Computed values

Compound  Symmetry  Case  Theory  Remark  Result  measured
Al2S3  R-3c  -  PW91  doubtful: it includes the strain energy of another functional's geometry  ΔH_f -1.1 eV atom⁻¹  Al2S3 (P61): formation enthalpy -1.5 eV/atom (298 K, combustion microbomb calorimetry)
Ru3Sb  Pm-3m  -  DFT (r2SCAN)  doubtful  average electron speed at the Fermi level 2.479 10⁵ m/s  -
hcp Ru  P63/mmc  (10-10) surface, 11.6 Å film  DFT (r2SCAN)  -  work function 4.8 eV  work function 4.6 eV (single crystal, (10-10) face, recommended from several methods)
rock-salt ZnO  -  (110) surface plane, 13.8 Å thick  DFT-PBE  -  calculated energy gap 0.0 eV  bulk ZnO (wurtzite, P63mc): band gap 3.35 eV (300 K, direct)
ZrTi3O8  Immm  -  DFT (r2SCAN)  -  calculated energy gap 2.4 eV  -
B2 KCl  Pm-3m  (110) surface plane, 8.1 Å thick  PBE+D4  -  electron affinity 1.3 eV  KCl (Fm-3m): electron affinity 0.38 eV (single crystal, additively coloured crystal with K colloids, 300-450 C, assuming metal work function 2.2 eV, electronic conductivity temperature dependence)
IrPd3  P-3m1  (10-10) surface plane, 4.7 Å thick  DFT-PBEsol  doubtful: it includes the strain energy of another functional's geometry  γ_surf 1.8 J/m²  -
ordered Sn0.5Ge0.5O2  P2_1/c  (001) surface plane, 7.6 Å thick  DFT-PBEsol  -  mean nearest-neighbour distance 1.873 Å; height difference between the highest and lowest nuclei in the film 6.814 Å; shortest nearest-neighbor distance 1.770 Å  -
SnGe2  P3m1  Al substituting for Ge (next to 4 Sn), 1 in 16  r2SCAN+rVV10  -  DOS within ~0.4 eV of E_F 0.126 states/eV per atom  -
HfO2  P42/nmc  (100) surface, 7.2 Å film  HSE06@PBE  -  electron affinity 1.5 eV  HfO2 (phase not stated): electron affinity 2.5 eV
Mg6SiSnGe  Imm2  (100) surface plane, 4.6 Å thick  DFT-PBE  -  γ_surf 0.6 J/m²  -
ordered Ga0.2Al0.8P  Cm  neutral phosphorus vacancy (site 3 of 5), 30-atom supercell  DFT-PBE  doubtful: the moment doesn't fit the electron count, so bands are partly filled on this k-mesh  calculated maximum gap around the Fermi energy 0.991 eV; calculated HOMO-LUMO gap 0.000 eV  -
SnGe2Se3  P3m1  (11-20) surface plane, 8.0 Å thick  DFT-PBEsol  -  electron affinity 4.1 eV  -
PbSn2SSe2  P3m1  antimony incorporated on the lead sublattice, sublattice concentration 1/4  DFT (r2SCAN)  -  calculated maximum gap around the Fermi energy 0.201 eV; calculated HOMO-LUMO gap 0.000 eV  -
δ-WN  P-6m2  antimony incorporated on the tungsten sublattice, with 25% antimony  LAK  -  DOS within ~0.4 eV of E_F 0.337 states/eV per atom  -
Ba2SrTi3O9  Amm2  neutral Ti vacancy (site 1 of 3), 30-atom cell, from the pure elements  DFT-PBE  doubtful: it includes the strain energy of another functional's geometry  energy of formation 14.4 eV  -